Calculated properties

- MgHfN2 (space group I41/amd): SCAN+rVV10 formation energy -1.80 eV per atom
- K2Mg3SiP4 (space group C222): PET-OMat-S (machine-learned potential) formation energy -0.57 eV per atom
- CuGaSe2 (space group P3m1): MS-PBEl formation energy -0.34 eV per atom; vs experiment: CuGaSe2 (I-42d): formation enthalpy = -316.6 kJ/mol, or -0.8203 eV/atom
- Sn3Se4Te2 (space group P-3m1): HSE (remark: doubtful: it includes the strain energy of another functional's geometry) formation energy -0.26 eV per atom
- NbWSe4 (space group P2/m): BEEF-vdW formation energy -0.52 eV per atom
- Co3NiMn4 (space group Im-3m): LDA formation energy 0.18 eV per atom
- Ba2HfPtO6 (space group Fm-3m): r²SCAN formation energy -2.76 eV per atom
- Ruddlesden–Popper antiperovskite Li7O2Br3: GGA-PBEsol formation energy -1.76 eV per atom
- ScTiPt2 (space group Pmma): rMS-RPBEl (remark: doubtful: it includes the strain energy of another functional's geometry) formation energy -1.07 eV per atom
- Y3As2 (space group R-3m): HSE formation energy -1.37 eV per atom
- KNa2PO3S (space group Cm): r2SCAN+D3(BJ) (remark: doubtful: it includes the strain energy of another functional's geometry) formation energy -2.13 eV per atom
- HfZr3Ga4Sb4 (space group I4mm): r²SCAN formation energy -0.47 eV per atom